First-principles data

In-Zn-O in the amorphous phase (In:Zn at. ratio 2:1), O atom (bonded to 1 In and 2 Zn; to 2 In and 2 Zn without the defect; 2.59 Å from the defect) at an O vacancy (charge +2; the missing O was bonded to 3 In and 1 Zn; nearest metals In at 2.3 Å, Zn at 2.4 Å, In at 2.7 Å, In at 2.8 Å and In at 3.0 Å)
functional: r2SCAN
remark: such values missed their lab check; a learned potential made the glass; includes a lasting rearrangement of the glass
C_Q(¹⁷O): 3.57 MHz
electric field gradient asymmetry parameter: 0.16